Calculated properties

Within r2SCAN, a neutral Pt vacancy (site 1 of 3) in Pt3PdSi4 [Pm] (32-atom cell) is found to have a density of states within about 0.4 eV of the Fermi level of 0.226 states/eV per atom.
YRu$_{2}$Si$_{2}$ [No. 139] was studied in SCAN, where its density of states within about 0.4 eV of the Fermi level equals 0.472 states/eV per atom.
Mo$_{2}$CuAl$_{5}$ [No. 123] was studied in r2SCAN, where its density of states within about 0.4 eV of the Fermi level equals 0.125 states/eV per atom.
W substituting for Mo in Mo [Im-3m] (1 in 32) was studied in WC, where its density of states within about 0.4 eV of the Fermi level equals 0.668 states/eV per atom.
A nickel-for-silver substitution in AgIn$_{3}$ [No. 194] (substituted fraction x = 1/6) was studied in PBE, where its density of states within about 0.4 eV of the Fermi level equals 0.431 states/eV per atom.
Within PBE, P substituting for C in Cr4GaAlC2 [P-6m2] (25% P) is found to have a density of states within about 0.4 eV of the Fermi level of 0.856 states/eV per atom, a spin polarisation near the Fermi level of -0.12 % and a net spin moment of the cell of 2.636 μB.
Within PBE, Cd substituting for In in Au2InGa2 [P63/mmc] (1 in 6) is found to have a density of states within about 0.4 eV of the Fermi level of 0.369 states/eV per atom.
Bi substituting for Ti in TiMoS3Se [P3m1] (1 in 4) was studied in LDA, where its density of states within about 0.4 eV of the Fermi level equals 0.306 states/eV per atom.
Within rev-vdW-DF2, HfSnZrTiS$_{8}$ [No. 10] is found to have a density of states within about 0.4 eV of the Fermi level of 0.131 states/eV per atom.
A neutral Pt vacancy (site 1 of 7) in Pt7PdGeSi7 [Pm] (32-atom cell) was studied in PBEsol, where its density of states within about 0.4 eV of the Fermi level equals 0.261 states/eV per atom.
Within PBEsol, SrAg$_{2}$Au$_{3}$ [No. 65] is found to have a density of states within about 0.4 eV of the Fermi level of 0.360 states/eV per atom.
NbCrAlC [P63mc] was studied in LDA, where its density of states within about 0.4 eV of the Fermi level equals 0.583 states/eV per atom.
Within LDA, a neutral O vacancy in beta-MnO2 [P42/mnm] (24-atom cell) is found to have a density of states within about 0.4 eV of the Fermi level of 0.321 states/eV per atom, a spin polarisation near the Fermi level of -5.52 %, a net spin moment of the cell of 0.109 μB and a largest spin moment on one atom of 3.244 μB.
In substituting for Sn (site 1 of 2) in PdAuSn8 [C2] (1 in 24) was studied in PBEsol, where its density of states within about 0.4 eV of the Fermi level equals 0.403 states/eV per atom.
The neutral yttrium self-interstitial in Y$_{2}$PtZn [No. 123] (supercell of 32 atoms) was studied in PBE, where its density of states within about 0.4 eV of the Fermi level equals 0.674 states/eV per atom.
A neutral Si vacancy (site 2 of 4) in ZrTiSi4 [Amm2] (30-atom cell) was studied in revPBE, where its density of states within about 0.4 eV of the Fermi level equals 0.295 states/eV per atom.
A copper-for-lithium substitution in Li$_{3}$Ag [No. 194] (substituted fraction x = 1/18) was studied in PBE, where its density of states within about 0.4 eV of the Fermi level equals 0.336 states/eV per atom.
Within rev-vdW-DF2, HfZrCN [No. 156] is found to have a density of states within about 0.4 eV of the Fermi level of 0.306 states/eV per atom.
Within optB88-vdW, a bismuth-for-niobium substitution (site 2 of 2) in TaNb$_{3}$N$_{4}$ [No. 44] (16.7% Bi doping) (remark: doubtful: the average over energy may be far from the value at the Fermi level itself, and can even change the other way) is found to have a density of states within about 0.4 eV of the Fermi level of 0.247 states/eV per atom.
Within PBEsol, a neutral niobium vacancy in TaNbC$_{2}$ [No. 51] (supercell of 32 atoms) is found to have a density of states within about 0.4 eV of the Fermi level of 0.435 states/eV per atom.
Be$_{3}$Ni [No. 139] was studied in r2SCAN, where its density of states within about 0.4 eV of the Fermi level equals 0.237 states/eV per atom.
Bi substituting for Se (site 1 of 4) in TiMoS2Se2 [P3m1] (1 in 12) was studied in LDA, where its density of states within about 0.4 eV of the Fermi level equals 0.405 states/eV per atom.
Within WC, LaSnPb$_{2}$ [No. 123] (remark: doubtful: the average over energy may be far from the value at the Fermi level itself, and can even change the other way) is found to have a density of states within about 0.4 eV of the Fermi level of 0.621 states/eV per atom.
Bi2Ni2HfSr [R3m] was studied in AM05, where its density of states within about 0.4 eV of the Fermi level equals 0.234 states/eV per atom.